DFT results

hafnium dihydride (101) on top of silica(100) (P41212), lattice match 2
functional: r2SCAN+rVV10 with HSE06 band edges
remark: this method failed a lab check: a barrier's change between two metals on one substrate
Schottky barrier to the conduction band: 3.50 eV
Schottky barrier to the valence band: 4.06 eV

indium(I) iodide (010) on a barium oxide (100) substrate
functional: r2SCAN+rVV10 with HSE06 band edges
band offset VBM(film) − VBM(substrate): 0.804 eV
band offset CBM(film) − CBM(substrate): -1.01 eV

amorphous Ca0.5La0.5O0.76N0.33 on top of 4H-SiC
functional: r2SCAN
remark: a learned potential made the glass
gate dielectric density: 4.43 g/cm3
ion-clamped dielectric constant of the insulator: 4.54

Pnma SrCaSi(101) on P4/mbm RbAlF4(100)
functional: r2SCAN+rVV10
work of interfacial separation: 0.611 J m⁻²
minimum interfacial distance: 2.42 Å
dipole potential step across the interface: 1.33 eV